Computed values

Within MACE-MPA-0+D3(BJ) (machine-learned potential), InPO4 (I41/amd) is found to have a lowest optical phonon frequency at Γ (imaginary shown as negative) of 95.58 cm^-1.

A 2D form of HSnPO3 (uniaxial strain of +1.5% in the sheet plane, transverse to the shortest primitive vector) was studied in DFT (PBEsol) (remark: doubtful), where its average electron effective mass equals 2.45 mₑ.

Ba2RuTaO6 (Fm-3m) was studied in MACE-MPA-0 (machine-learned potential), where its G_Hill equals 69.12 GPa, its VRH-averaged elastic modulus E equals 181.6 GPa, its Poisson's ratio from the Hill-averaged bulk and shear moduli equals 0.314, its polycrystalline longitudinal sound velocity equals 5.700 km s⁻¹, its transverse elastic wave velocity in the polycrystal equals 2.970 km s⁻¹ and its θD^el equals 412.2 K.

Ni2HfTiO6 (No. 146) ((0001)-plane biaxial strain: -0.8%) was studied in r2SCAN meta-GGA, where its V/N equals 10.5 Å³ per atom.